r2SCAN+rVV10 run on freestanding (112)-oriented tetragonal HfO₂ (P42/nmc) thin film with a thickness of 8 cation layers, indices based on a 3.6 × 3.6 × 5.2 Å unit cell, -3% in-plane biaxial strain, no adsorbates (remark: not checked against measurements; it may have no barrier to the lower form; only metastable) finished: effective CN in cation plane 1, numbered from the surface inward and averaged over both faces = 5.7, effective CN in cation plane 2, numbered from the surface inward and averaged over both faces = 6.4, effective CN in cation plane 3, numbered from the surface inward and averaged over both faces = 7.0, effective CN in cation plane 4, numbered from the surface inward and averaged over both faces = 6.4
r2SCAN+rVV10 run on slab model of the monoclinic Hf₀.₅Zr₀.₅O₂ (1̄11) surface (P21/c, free-standing, 2 cation layers), cations ordered in alternating Hf and Zr planes, 4 H₂O per surface, in-plane cell area 44 Å² (remark: not checked against measurements) finished: effective CN in cation plane 1, numbered from the surface inward and averaged over both faces = 6.7
r2SCAN+rVV10 run on a free-standing (101) film of 8 cation layers cut from polar orthorhombic (Pca21) ZrO2, polar axis c, with 4 H2O taken up on each face per 37 Å² cell (remark: not checked against measurements; it may have no barrier to the lower form; only metastable) finished: effective coordination number CN_eff for cation plane 1, starting from the surface with positive polarization charge = 6.4, effective coordination number CN_eff for cation plane 2, starting from the surface with positive polarization charge = 6.4, effective coordination number CN_eff for cation plane 3, starting from the surface with positive polarization charge = 6.5, effective coordination number CN_eff for cation plane 4, starting from the surface with positive polarization charge = 6.3, effective coordination number CN_eff for cation plane 5, starting from the surface with positive polarization charge = 6.5, effective coordination number CN_eff for cation plane 6, starting from the surface with positive polarization charge = 6.3